DFT (r2SCAN) gives Al₂RuY (No. 63) (with the lattice vectors of YCoAl₂) a density of states within about 0.2 eV of the Fermi level of 0.636 states/eV per atom.
LAK predicts that Rh₂Ru₄MoTa (No. 123) has a density of states within about 0.2 eV of the Fermi level of 0.823 states/eV per atom.
DFT (r2SCAN) predicts that AlCuIr₂ (No. 225) has a density of states within about 0.2 eV of the Fermi level of 0.892 states/eV per atom and a mean Fermi velocity of 4.131 10⁵ m/s.
DFT-PBEsol predicts that Zn₄MoZr (No. 216) ((111) in-plane biaxial strain of -0.5%) has a density of states within about 0.2 eV of the Fermi level of 0.435 states/eV per atom, an energy relative to the unstrained cell of 0.681 meV/atom and a mean in-plane stress, positive in tension of -1.524 GPa.
mBEEF predicts that GaMn₃Hf₂ (No. 166) ((0001) in-plane biaxial strain of +0.5%) has a density of states within about 0.2 eV of the Fermi level of 0.829 states/eV per atom, an energy relative to the unstrained cell of 0.688 meV/atom and a mean in-plane stress, positive in tension of 2.067 GPa.
TM predicts that B2 iron monosilicide (remark: doubtful: the average over energy may be far from the value at the Fermi level itself, and can even change the other way) has a density of states within about 0.2 eV of the Fermi level of 0.278 states/eV per atom.
DFT (r2SCAN) gives MoSiC₂ (No. 186) a density of states within about 0.2 eV of the Fermi level of 0.310 states/eV per atom.
DFT-PBEsol predicts that Zr₂ScAg (No. 99) has a density of states within about 0.2 eV of the Fermi level of 1.119 states/eV per atom, a mean Fermi velocity of 2.312 10⁵ m/s, a shear modulus (Hill average) of 36.59 GPa, a Young's modulus (Hill average) of 96.84 GPa, an elastic constant C11 of 144.6 GPa and an elastic constant C12 of 47.41 GPa.